Calculated properties

RuO₂* on Si-precovered Ru(0001), 15.7 Si nm⁻², supercell area of 1.02 nm² by rev-vdW-DF2 (remark: the layer is metastable) → total net Bader charge summed over the adsorbate atoms -2.97 e, Δφ on adsorption -0.01 eV, highest harmonic wavenumber of the adsorbate 716 1/cm